Within r2SCAN+rVV10, a sheet of GeTe in P3m1 (3 layers) is found to have a mean distance to the nearest neighbour of 2.737 Å, a height between the outermost atoms of 11.01 Å and a mean spacing of the layers of 4.736 Å.